DFT results

Al6As5N (R3, No. 146) by MACE-MPA-0 (machine-learned potential) => formation energy from the elements -0.52 eV atom⁻¹
CdCl4K2 (C2/m, No. 12) by MACE-MPA-0 (machine-learned potential) => formation energy from the elements -1.69 eV atom⁻¹